clean (100) surface of TiN, reaction C2H5S* → C2H4 + S* + H* at a full inhibitor layer of diethyl sulfide (bound by Et2S → C2H5S* + C2H5*; 2.2 per nm²), 1.78 nm² cell by transition-state theory on r2SCAN+rVV10 (remark: this method missed its lab check on layers' densities and losses; with estimated vibrations) => Arrhenius activation energy in the forward direction at 250 °C 1.92 eV, common logarithm of the preexponential factor (in s⁻¹) of the forward rate constant at 250 °C 13.5, log10(kf/s⁻¹) at 250 °C -5.0, log10 of the rate constant of the reverse reaction in s⁻¹ at 250 °C 8.8, Arrhenius desorption energy E_des of the gaseous product, T = 250 °C 0.42 eV, log10(ν_des / s⁻¹) of the gaseous product at 250 °C 15.6
bare (0001) face of ruthenium, reaction C12H28NSi* → CH2* + C11H26NSi* at a full inhibitor layer of (dimethylamino)dimethyl(octyl)silane (bound by SiMe2(nOct)(NMe2) → SiC12H28N* + ½ H2; 1.9 per nm²), 1.57 nm² cell by transition-state theory on optB88-vdW//r2SCAN+rVV10 (remark: r2SCAN+rVV10 missed its lab check on layers' densities and losses; some of the layer's molecules broke further as it was packed; the reference surface relaxed to a lower form; with estimated vibrations) => Arrhenius activation energy in the forward direction at 250 °C 0.35 eV, log10(kf/s⁻¹) at 250 °C 9.7, log10 of the forward turnover frequency in s⁻¹ at 250 °C, neglecting the reverse reaction 9.7